polar Pca2₁ HfO$_2$ containing Ba on 6.25% of cation sites together with compensating O-site vacancies on 3.12% of O sites, (111) film, +2% biaxial strain, Hf$_{30}$Ba$_2$O$_{62}$ SQS cell, single domain, axis 1 = long axis, axis 3 ∥ P (fluorite reference) by PBEsol (remark: not checked against measurements; the polar phase is strongly distorted) => piezoelectric constant e31 -2.06 C/m², piezoelectric constant e32 -2.78 C/m², piezoelectric constant e15 -0.33 C/m², piezoelectric constant e24 0.44 C/m²
polar orthorhombic Hf$_{0.5}$Zr$_{0.5}$O$_2$ (space group Pca2_1) with 6.25% of the cations replaced by Al and 6.25% by P, fully relaxed (zero stress), one Hf$_{14}$Zr$_{14}$Al$_2$P$_2$O$_{64}$ SQS realization, single ferroelectric domain, Voigt axes 1 ∥ long lattice vector and 3 ∥ P counted from fluorite by PBEsol (remark: not checked against measurements) => piezoelectric constant e31 -1.30 C/m², piezoelectric constant e32 -1.24 C/m², piezoelectric constant e15 -0.16 C/m², piezoelectric constant e24 0.75 C/m²